Crystal  System  Method  Remark  Reverse barrier (from the adsorbed products) [eV]
β-Si3N4(0001) with 6.0 OH and 6.0 NH per nm²  etch step (*N)2(*NH)Si(OH) + HF(g) + NH3(g) → (*N)(*NH)SiF(OH) + *NH + NH3(g) (HF breaking the Si-N back bond (to *N), with NH3 as the proton's relay), 1.50 nm² cell  HSE06-D3(BJ)//r²SCAN+rVV10 with a ωB97M-V cluster correction  r2SCAN+rVV10 missed its lab check on barriers; a higher saddle may lie on the way; the saddle covers only a later part of the step; the saddle covers only part of the step; the surface is metastable, as it has a lower form  0.49